DFT results

When Al on Si's site next to N on Si's site in diamond cubic Si (Fd-3m) (charge -1, spin 1/2, about Cs symmetry, nucleus: Si with 4 Si at 2.36 Å, 5.87 Å from the atom with the most spin) is calculated with r2SCAN on HSE06 geometries (remark: the isotropic part lacks core polarization), the isotropic part of the ²⁹Si hyperfine tensor is -19.0 MHz and the axial spin-dipolar term b of the ²⁹Si A-tensor (A∥ = a<sub>iso</sub> + 2b) is -1.88 MHz.

When a P–O defect pair (P<sub>Si</sub>–O<sub>C</sub>) in 4H-SiC (P6<sub>3</sub>mc) (4H polytype, charge +2, spin 1/2, on the hexagonal site of C and the quasi-cubic site of Si, about Cs symmetry, nucleus: Si with 4 C at 1.87 to 1.91 Å, 2.91 Å from the atom with the most spin) is calculated with HSE06 hybrid DFT (remark: the isotropic part lacks core polarization), the isotropic part of the ²⁹Si hyperfine tensor is -33.5 MHz and the axial spin-dipolar term b of the ²⁹Si A-tensor (A∥ = a<sub>iso</sub> + 2b) is -4.05 MHz.